First-principles data

Calculations on a-Ge33Si34Se33 with r2SCAN+rVV10 (remark: a learned potential made the glass; this method failed its lab check; its conductivities tend to be low) yield an AF thermal conductivity at 100 K of 0.199 W/(m K), an AF thermal conductivity at 150 K of 0.221 W/(m K), an AF thermal conductivity at 200 K of 0.232 W/(m K), an AF thermal conductivity at 250 K of 0.238 W/(m K), an AF thermal conductivity at 400 K of 0.244 W/(m K) and an AF thermal conductivity at 500 K of 0.246 W/(m K).